Calculated properties

With DFT-PBE, we obtain for ordered InP₀.₂₅As₀.₅Sb₀.₂₅ in Pmm2 (remark: doubtful: it includes the strain energy of another functional's geometry) an energy of formation of -0.18 eV/atom.

With r2SCAN+D3(BJ), we obtain for WMoS4 in Cm an energy of formation of -1.02 eV/atom.

Calculations on hexagonal GaTe in P63/mmc with DFT-PBE (remark: doubtful: it includes the strain energy of another functional's geometry) yield an energy of formation of -0.35 eV/atom. As measured, GaTe (C2/m) has a formation enthalpy of -0.40421 eV/atom (298 K, calorimetry).

With DFT-PBEsol, we obtain for ordered GeZr₀.₅Ti₀.₅O₄ in I4̄ an energy of formation of -2.52 eV/atom.

Calculations on α′-FeCo with AM05 (remark: doubtful: it includes the strain energy of another functional's geometry) yield an energy of formation of 0.00 eV/atom.

Calculations on BiSbSTe₂ in R3m with LDA+SOC (remark: doubtful: it includes the strain energy of another functional's geometry) yield an energy of formation of -0.23 eV/atom.

With MACE-MPA-0 (machine-learned potential), we obtain for Zn₃Mg₃S₂Se₃Te in Pm an energy of formation of -0.94 eV/atom.

Calculations on Mg3Cd3SeTe5 in Cm with DFT (r2SCAN) (remark: doubtful: it includes the strain energy of another functional's geometry) yield an energy of formation of -0.85 eV/atom.

Calculations on ordered Si₂.₅Ge₀.₅C₂ in I4̄ with PET-OMat-S+D3(BJ) (machine-learned potential) yield an energy of formation of -0.02 eV/atom.

Calculations on Mo₂TaS₅Se in Cm with PBE+D3(BJ) yield an energy of formation of -1.01 eV/atom.

Calculations on a freestanding sheet of Bi₂YSbS₆ in Cm (number of layers: 1) with PBE+D3(BJ) yield an energy of formation of -0.83 eV/atom.

With SevenNet-0 (machine-learned potential), we obtain for the titanium niobium silicide TiNbSi₄ in F222 an energy of formation of -0.59 eV/atom.

Calculations on ordered Ti₀.₅Zr₀.₅SnS₄ in C2/m with PET-OMat-S (machine-learned potential) yield an energy of formation of -0.84 eV/atom.

Calculations on ordered In₀.₂₅Al₀.₂₅Ga₀.₅Sb in Pmm2 with PBE+D3(BJ) (remark: doubtful: it includes the strain energy of another functional's geometry) yield an energy of formation of -0.07 eV/atom.

Calculations on ordered MgSe₀.₂₅Te₀.₇₅ in P3m1 with DFT-PBEsol (remark: doubtful: it includes the strain energy of another functional's geometry) yield an energy of formation of -0.90 eV/atom.

With DFT (LDA), we obtain for Mg2Zn2S3Se in P3m1 (remark: doubtful: it includes the strain energy of another functional's geometry) an energy of formation of -1.13 eV/atom.

With revPBE, we obtain for the scandium oxide Sc₂O₃ in R3̄c (remark: doubtful: it includes the strain energy of another functional's geometry) an energy of formation of -3.42 eV/atom. Experimentally, Sc2O3 (Mn2O3 type, Ia-3) has a formation enthalpy of -1908.6 kJ/mol (298 K).

With PBE+D3(BJ), we obtain for BiSbSeTe₂ in R3m an energy of formation of -0.21 eV/atom.

Calculations on ordered Zr₀.₅Ti₀.₅O₂ in C2/m with SevenNet-l3i5 (machine-learned potential) yield an energy of formation of -3.18 eV/atom. Measurements on ZrTiO4 (Pbcn) find a formation enthalpy of -2024.1 kJ/mol (298 K).

Calculations on the gallium sulfide GaS in R3m with PBE+D3(BJ) yield an energy of formation of -0.72 eV/atom. Measurements on GaS (P63/mmc) find a formation enthalpy of -196 kJ/mol.

Calculations on NiAs-type MgTe with SevenNet-l3i5 (machine-learned potential) yield an energy of formation of -0.82 eV/atom. Measurements on MgTe (wurtzite, P63mc) find a formation enthalpy of -209.3 kJ/mol (298 K).

With DFT-PBEsol, we obtain for the yttrium thorium nitride YTh₃N₄ in Pm3̄m an energy of formation of -1.71 eV/atom.

Calculations on HfWNi4 in C2/m with DFT-PBE (remark: doubtful: it includes the strain energy of another functional's geometry) yield an energy of formation of -0.24 eV/atom.

With DFT-PBE, we obtain for ordered Au₂PbAs₁.₅Sb₀.₅ in Cm an energy of formation of 0.16 eV/atom.

With DFT (r2SCAN), we obtain for ordered Mg₀.₅Zn₀.₅Si₀.₅Ge₀.₅O₃ in R3 (remark: doubtful: it includes the strain energy of another functional's geometry) an energy of formation of -2.39 eV/atom.

Calculations on Ga2AlP3 in P3m1 with DFT-PBE yield an energy of formation of -0.49 eV/atom.

Calculations on 6H-Ta₂Ba₄O₉ in P6₃/m with DFT (r2SCAN) (remark: doubtful: it includes the strain energy of another functional's geometry) yield an energy of formation of -3.20 eV/atom.

Calculations on NiRuGeSi in P2₁ with PET-OMat-S (machine-learned potential) yield an energy of formation of -0.39 eV/atom.

Calculations on TiHfBN in R3m with DFT (LDA) (remark: doubtful: it includes the strain energy of another functional's geometry) yield an energy of formation of -1.32 eV/atom.

Calculations on the indium gallium selenide InGa₂Se₃ in Cm with r2SCAN+D3(BJ) yield an energy of formation of -0.65 eV/atom.

Calculations on ordered Cs₀.₅Rb₀.₅Na₂BO₃ in Pmm2 with MACE-MPA-0 (machine-learned potential) yield an energy of formation of -2.07 eV/atom.

With MACE-MPA-0 (machine-learned potential), we obtain for ordered In₀.₈Ga₀.₂Sb in Imm2 an energy of formation of -0.12 eV/atom.